Simulation summary

## Ge4Si [Cm, No. 8], neutral germanium-site vacancy (V_{Ge}) (site 5 of 8), 50-atom host supercell, Ge-rich regime
r2SCAN+SOC results
remark: doubtful: it includes the strain energy of another functional's geometry
defect formation energy: 3.27 eV

## Be12Mo [I4/mmm], neutral Mo-on-Be antisite (12-fold site), 52-atom cell, Mo-rich
r2SCAN results
defect formation energy: 3.57 eV

## IrZnGa4 [I4/mcm, No. 140], neutral iridium-site vacancy (V_{Ir}), 24-atom cell, chemical potentials of the pure elements
r2SCAN+SOC results
defect formation energy: 2.17 eV

## Hf5Ge3N [P63/mcm, No. 193], neutral hafnium-site vacancy (V_{Hf}) (17-fold site), 36-atom cell, chemical potentials of the pure elements
PBEsol results
defect formation energy: 3.80 eV

## Ta4Mn5Al [P4/mmm, No. 123], neutral tantalum-site vacancy (V_{Ta}) (8-fold site), 40-atom cell, chemical potentials of the pure elements
r2SCAN results
remark: doubtful: the reference from which the result counts may be unsound
defect formation energy: 4.46 eV

## CsNaTlBi [R3m, No. 160], neutral native sodium interstitial (Na_{i}), 32-atom cell, chemical potentials of the pure elements
r2SCAN results
defect formation energy: 0.47 eV

## Sn4Ge11Si [P3m1, No. 156], neutral germanium-site vacancy (V_{Ge}) (site 9 of 11), 48-atom cell, chemical potentials of the pure elements
HSE06 results
remark: doubtful: it includes the strain energy of another functional's geometry
defect formation energy: 1.65 eV

## Ba2Pt3PdZn4 [P-4m2, No. 115], neutral zinc-site vacancy (V_{Zn}) (site 3 of 3), 30-atom cell, chemical potentials of the pure elements
vdW-DF results
remark: doubtful: it includes the strain energy of another functional's geometry
defect formation energy: 0.86 eV